Calculated properties

| Compound | System | Functional | ¹³C hyperfine A-tensor eigenvalue closest to zero [MHz] | Intermediate-magnitude principal value of the ¹³C hyperfine tensor [MHz] | ¹³C hyperfine tensor eigenvalue with the largest absolute value [MHz] | Core-polarization contribution to the ¹³C isotropic hyperfine coupling constant [MHz] |
|---|---|---|---|---|---|---|
| cubic diamond (C) | Si_C-N_C associate, charge 0, spin 1/2, about Cs symmetry, nucleus: C with 4 C at 1.53 to 1.54 Å, 3.72 Å from the atom with the most spin, mean of 2 alike | hybrid DFT (HSE06) | 11.4 | 11.6 | 15.2 | -0.77 |